Computed values

P substituting for Te in InGaSTe in P-6m2 (1 in 8) was studied in HSE06+D3(BJ), where its theoretical HOMO-LUMO energy gap ΔE_HL equals 0.000 eV.

Within DFT-LDA, Ni incorporated on the vanadium sublattice (Ni_V) in scheelite-type yttrium vanadate (25% Ni) is found to have a theoretical HOMO-LUMO energy gap ΔE_HL of 0.193 eV.

Within hybrid DFT (HSE06), Bi incorporated on the Cu sublattice (BiCu) in Na3Cu2SbO6 in C2/m (1 in 6) (remark: not the ground state) is found to have a theoretical HOMO-LUMO energy gap ΔE_HL of 0.000 eV, a net magnetic moment of the simulation cell (spin only) of 4 μ_B and a maximum site-projected spin moment of 0.736 μ_B.

A neutral vacant O site (VO) (site 3 of 5) in Bi3NbO7 in C2221 (44-atom cell) was studied in hybrid DFT (HSE06), where its theoretical HOMO-LUMO energy gap ΔE_HL equals 1.343 eV.

P incorporated on the Se sublattice (PSe) (4-fold site) in Sr2SnSe4 in Ama2 (1 in 16) was studied in r2SCANh, where its theoretical HOMO-LUMO energy gap ΔE_HL equals 1.202 eV, its net magnetic moment of the simulation cell (spin only) equals 1 μ_B and its maximum site-projected spin moment equals 0.287 μ_B.

Within optB88-vdW, a neutral P-on-Ga antisite defect (PGa) (site 2 of 5) in In3Ga5P8 in Cm (48-atom cell) is found to have a theoretical HOMO-LUMO energy gap ΔE_HL of 0.000 eV.

Within DFT (r2SCAN), Zn incorporated on the In sublattice (ZnIn) (site 3 of 3) in In6As5Sb in P-4m2 (8.33% Zn) is found to have a theoretical HOMO-LUMO energy gap ΔE_HL of 0.000 eV.

Within DFT-LDA, a neutral Al-on-P antisite (site 2 of 2) in GaAl5N4P2 in Cm (24-atom cell) is found to have a theoretical HOMO-LUMO energy gap ΔE_HL of 0.000 eV.

C incorporated on the S sublattice (CS) (4-fold site) in Bi2OS2 in P4/nmm (12.5% C) was studied in DSH, where its theoretical HOMO-LUMO energy gap ΔE_HL equals 0.000 eV.

chalcopyrite zinc tin diarsenide was studied in BLYP, where its theoretical HOMO-LUMO energy gap ΔE_HL equals 0.022 eV.

Within hybrid DFT (HSE06), a neutral vacant N site (VN) in Cs2FeNiC6N6 in Fm-3m (32-atom cell) is found to have a theoretical HOMO-LUMO energy gap ΔE_HL of 0.617 eV, a net magnetic moment of the simulation cell (spin only) of 3 μ_B and a maximum site-projected spin moment of 1.727 μ_B.

Within hybrid DFT (HSE06), Sb substituting for Te (site 5 of 6) in MgCd4ZnTe6 in P3m1 (4.17% Sb) is found to have a theoretical HOMO-LUMO energy gap ΔE_HL of 0.000 eV.

Bi incorporated on the Se sublattice (BiSe) in a sheet of MgPSe3 (1 in 24) was studied in SCAN+rVV10, where its theoretical HOMO-LUMO energy gap ΔE_HL equals 0.773 eV.

Within hybrid DFT (HSE06), a neutral vacant Sb site (VSb) (next to 4 Ga) in InGa4As2Sb3 in Cm (30-atom cell) is found to have a theoretical HOMO-LUMO energy gap ΔE_HL of 0.000 eV.

Pb incorporated on the In sublattice (PbIn) in silver indium ditelluride (AgInTe2) in Pna21 (1 in 8) was studied in DFT-LDA (remark: doubtful: the moment doesn't fit the electron count, so bands are partly filled on this k-mesh), where its theoretical HOMO-LUMO energy gap ΔE_HL equals 0.000 eV.

Within DFT (r2SCAN), a neutral vacant P site (VP) (site 4 of 7) in InGaAl5P7 in R3m (42-atom cell) is found to have a theoretical HOMO-LUMO energy gap ΔE_HL of 0.000 eV.

Within PBEsol+D3(BJ), Cd3STe2 in P1 is found to have a theoretical HOMO-LUMO energy gap ΔE_HL of 0.182 eV.

Within DFT (PBEsol), a neutral In vacancy (site 1 of 2) in In2Ga3PSb4 in Cm (30-atom cell) is found to have a theoretical HOMO-LUMO energy gap ΔE_HL of 0.000 eV.

Within hybrid DFT (HSE06), Cu incorporated on the Pb sublattice (CuPb) in Pb3Ga3Ge2SbO14 in P321 (1 in 6) is found to have a theoretical HOMO-LUMO energy gap ΔE_HL of 2.807 eV, a net magnetic moment of the simulation cell (spin only) of 1 μ_B and a maximum site-projected spin moment of 0.757 μ_B.

Within hybrid DFT (HSE06), a neutral vacant P site (VP) (site 4 of 4) in GaAl7P4As4 in P1 (32-atom cell) is found to have a theoretical HOMO-LUMO energy gap ΔE_HL of 0.000 eV.

A neutral vacant Cu site (VCu) in CaCuPtO4 in Imma (28-atom cell) was studied in hybrid DFT (HSE06), where its theoretical HOMO-LUMO energy gap ΔE_HL equals 0.895 eV, its net magnetic moment of the simulation cell (spin only) equals 1 μ_B and its maximum site-projected spin moment equals 0.742 μ_B.

Within GAM, Pd incorporated on the Pt sublattice (PdPt) in BaSrPt in F-43m (1 in 8) is found to have a theoretical HOMO-LUMO energy gap ΔE_HL of 0.000 eV.

Within DFT (PBEsol), Au incorporated on the Sn sublattice (AuSn) (site 2 of 4) in Pb2Sn4Se5Te in P3m1 (1 in 12) is found to have a theoretical HOMO-LUMO energy gap ΔE_HL of 0.000 eV.

Within hybrid DFT (HSE06), Ir incorporated on the Nb sublattice (IrNb) (6-fold site) in Dion–Jacobson layered perovskite CsSr2Nb3O10 (1 in 6) is found to have a theoretical HOMO-LUMO energy gap ΔE_HL of 1.327 eV, a net magnetic moment of the simulation cell (spin only) of 2 μ_B and a maximum site-projected spin moment of 0.945 μ_B.

Within WC, a neutral vacant Zn site (VZn) in BeZnSn2As4 in I-42m (32-atom cell) is found to have a theoretical HOMO-LUMO energy gap ΔE_HL of 0.000 eV.

Within rVV10, As substituting for Te in WSTe in P-6m2 (1 in 8) is found to have a theoretical HOMO-LUMO energy gap ΔE_HL of 0.000 eV.

Within DFT (r2SCAN), Br incorporated on the S sublattice (BrS) (site 2 of 6) in Hg2Zn5S6Te in R3m (1 in 18) (remark: doubtful: the moment doesn't fit the electron count, so bands are partly filled on this k-mesh) is found to have a theoretical HOMO-LUMO energy gap ΔE_HL of 0.000 eV.

Within hybrid DFT (HSE06), Si incorporated on the In sublattice (SiIn) (site 1 of 7) in In7P2As3Sb2 in Cm (1 in 21) is found to have a theoretical HOMO-LUMO energy gap ΔE_HL of 0.000 eV.

In substituting for Ga in BaGaAl in P4/nmm (1 in 8) was studied in DFT (PBEsol), where its theoretical HOMO-LUMO energy gap ΔE_HL equals 0.000 eV.

Within rMGGAC, As incorporated on the Se sublattice (AsSe) (site 1 of 3) in MoSSe in P3m1 (16.7% As) is found to have a theoretical HOMO-LUMO energy gap ΔE_HL of 0.000 eV.

Cr incorporated on the In sublattice (CrIn) in hexagonal InGaO3 in P63/mmc (1 in 6) was studied in r2SCAN0, where its theoretical HOMO-LUMO energy gap ΔE_HL equals 4.340 eV, its net magnetic moment of the simulation cell (spin only) equals 3 μ_B and its maximum site-projected spin moment equals 2.680 μ_B.

A neutral vacant Cr site (VCr) in CrGa3 in P42/mnm (32-atom cell) was studied in hybrid DFT (HSE06), where its theoretical HOMO-LUMO energy gap ΔE_HL equals 0.153 eV.